Simulation summary

We ran r2SCAN on trigonal MgHg5S2Te4 in P3m1, #156 and found that its polycrystalline shear modulus in the Voigt-Reuss-Hill approximation is 13.26 GPa, its E_Hill is 36.08 GPa, its C11 is 65.61 GPa, its C12 is 33.59 GPa, its C13 is 29.14 GPa and its C33 is 71.55 GPa.
When orthorhombic NbRhCu2Ni2 in Imm2, #44 is calculated with PET-OMat-S (machine-learned potential), the polycrystalline shear modulus in the Voigt-Reuss-Hill approximation is 84.35 GPa, the E_Hill is 222.0 GPa, the Poisson's ratio (Voigt–Reuss–Hill average) is 0.316, the longitudinal wave speed c_L in a polycrystal is 5.700 km s⁻¹, the transverse sound velocity v_t of the polycrystalline aggregate is 2.958 km s⁻¹ and the Θ_D (elastic) is 423.1 K.